With rev-vdW-DF2, we obtain for the band of the O-H stretch of OH bonded to Si (one mode per cell) at the reacting site after the step Ge-O-H* + HfCl4 → Ge-O-HfCl3* + HCl (earlier: GeCl4 binds at O-H and loses Cl as HCl, then H2O replaces the grafted group's Cl with OH, releasing HCl (three times)) on (101)-oriented alpha-cristobalite SiO2 with 4.9 Q3 Si-OH surface sites per nm² (slab model with a cell area of 1.6 nm²) (remark: such values missed their lab check in r2SCAN+rVV10; the product may have lower forms) a harmonic vibrational frequency of 3681 cm⁻¹.
Calculations on the band of the bend of NH bonded to C and Hf (mixed with the symmetric Hf-O stretch of OH bonded to two Hf; skeletal bend at OH bonded to two Hf; the lower in wavenumber of 2 such; one mode per cell) at the reacting site after the step OH* + aniline → NHPh* + H2O on OH-covered monoclinic HfO2(-111) (2.3 terminal OH nm⁻², 2.3 bridging OH nm⁻²) (slab model with a cell area of 1.3 nm²) with r²SCAN+rVV10 (remark: such values missed their lab check in r2SCAN+rVV10; the product may have lower forms; less sure, as it couples to atoms that were held) yield a harmonic vibrational frequency of 456 cm⁻¹.
Calculations on the band of the rock of NH2 bonded to Si (mixed with the wag of NH2 bonded to Hf and Si; the higher in wavenumber of 2 such; 2 modes per cell) at the reacting site after the step N-H* + HfBr4 → N-HfBr3* + HBr on β-Si3N4(0001) (NH2: 6.0 nm⁻², NH: 6.0 nm⁻²) (slab model with a cell area of 1.5 nm²) with rev-vdW-DF2 (remark: such values missed their lab check in r2SCAN+rVV10; the product may have lower forms) yield an intensity-weighted mean harmonic frequency of 877 cm⁻¹.
Calculations on the band of the antisymmetric Ir-O stretch of O bonded to two Ir and Ru (one mode per cell) at the reacting site after the step RuCp2 → Ru(C5H5)* + C5H5* on p(2×2)-O on Ir(111) at a quarter monolayer in fcc hollows (slab model with a cell area of 1.0 nm²) with r²SCAN+rVV10 (remark: such values missed their lab check in r2SCAN+rVV10; the product may have lower forms) yield a harmonic vibrational frequency of 306 cm⁻¹ and a harmonic band position after H → D exchange of 304 cm⁻¹.
Calculations on a beryllium interstitial defect paired with calcium on the gallium site in wurtzite gallium mononitride (charge +1, C1 but nearly Cs symmetry, local vibrational mode: the 3rd highest of 9 found about its light atoms, mostly of atoms other than the defect's Be) with RPBE at r²SCAN's lattice (remark: further local modes may be missing; may lie within the host's longitudinal optical band) yield a harmonic frequency of 742 cm⁻¹.
Calculations on germanium on the yttrium site paired with aluminum on the yttrium site in cubic yttrium sesquioxide (Ia-3, #206) (charge +1, C1 symmetry, further mode above the host's phonon bands: the highest of 3, largest on an O with 1 Ge, 2 Y and 4 O as neighbours) with DFT (r2SCAN) yield a harmonic frequency of 698 cm⁻¹.
With DFT-PBEsol, we obtain for the band of the rock of CH3 bonded to C (the 3rd highest in wavenumber of 4 such; 2 modes per cell) at the reacting site after the step ZnEt2 → ZnEt* + Et* on clean Ru(0001) surface (slab model with a cell area of 1.0 nm²) (remark: such values missed their lab check in r2SCAN+rVV10; the product may have lower forms) an intensity-weighted mean harmonic frequency of 976 cm⁻¹.
Calculations on the band of the umbrella of GeH3 bonded to Si (mixed with the umbrella of GeH3 bonded to Ge; one mode per cell) at the reacting site after the step Ge2H6(g) → GeH3* + GeH3* (at the two atoms of one dimer (bare Si and bare Ge)) on otherwise H-terminated Si(001)-2×1 (slab model with a cell area of 2.4 nm²) with rev-vdW-DF2 (remark: the product may have lower forms) yield a harmonic vibrational frequency of 753 cm⁻¹.
Calculations on nitrogen on the oxygen site paired with magnesium on the aluminum site in rhombohedral lanthanum aluminium oxide (charge +4, C1 symmetry, local vibrational mode: the highest of 4 found about its light atoms, mainly a stretch of O-N) with RPBE at r²SCAN's lattice (remark: its lab check passed, but had no case like this) yield a harmonic frequency of 1102 cm⁻¹.
With rev-vdW-DF2, we obtain for the band of the W-F stretch of F bonded to W (the 2nd highest in wavenumber of 3 such; one mode per cell) at the reacting site before the step O-WF5* + H2O → O-WF4(OH)* + HF (earlier: WF6 binds at O-H and loses F as HF) on a-InGaZnO4 (6.9 OH/nm²) (slab model with a cell area of 1.2 nm²) (remark: such values missed their lab check in r2SCAN+rVV10; one small patch, and a learned potential made the glass) a harmonic vibrational frequency of 598 cm⁻¹.
Calculations on boron on the silicon site in disilicon dinitride oxide (Cmc2_1, #36) (charge +1, C1 symmetry, local vibrational mode: the 2nd highest of 3, mostly of atoms other than the defect's B, in a phonon gap) with RPBE at r²SCAN's lattice (remark: its lab check passed, but had no case like this) yield a harmonic frequency of 834 cm⁻¹.